DFT results

compound	system	functional	remark	log10 of the reverse rate coefficient in s⁻¹ per surface site at 300 °C, for unit coverages of the reacting species
reaction RuCl4* + Si* → RuCl3* + SiCl* on Ru/Si-terminated CsCl-type RuSi(110) precovered with 14.4 Si per nm²	cell cross-section 0.97 nm^2	harmonic transition-state theory on rev-vdW-DF2	this method missed its lab check on clean surfaces' barriers; the surface itself rearranges; the layer rearranges into a higher form than its reference, and a lower one may exist; an adsorbed state may be short-lived; only an estimate, as no saddle converged	-26.4